formula & case & theory & result \\
\hline
zinc blende indium phosphide & N_P, neutral & r²SCAN & nearest-neighbor N–In distance (4 In atoms) 2.26 Å; longitudinal force constant Φ_L(N–In) for the 4 In atoms nearest to N 4.8 eV/Å² \\
bixbyite indium(III) oxide & N_O, neutral, 1 unpaired electron & r²SCAN & minimum nitrogen–indium separation r_min 2.14 Å; N–In stretching force constant for the nearest In atom 8.7 eV/Å²; interatomic distance r_N–In (2nd nearest In) 2.19 Å; N–In stretching force constant for the 2nd nearest In atom 6.6 eV/Å²; N–In distance (3rd nearest In atom) 2.20 Å; spring constant for stretching between nitrogen and the 3rd closest indium atom 6.0 eV/Å² \\